Simulation summary

When TaPd2 in Immm, #71 (a is the shortest and c the longest lattice vector) is calculated with r²SCAN + Boltzmann transport with electron-phonon scattering (remark: this method missed its lab check), the electron-phonon resistivity at 295 K along [100] is 13.3 uOhm cm, the ρ_ph along the b axis at 295 K is 12.0 uOhm cm, the electrical resistivity due to phonon scattering at 295 K, current along c is 30.1 uOhm cm, the phonon-limited ρ (295 K, from direction-averaged σ) is 15.7 uOhm cm and the EMFP at 295 K (ρλ product / phonon-limited resistivity) is 6.16 nm.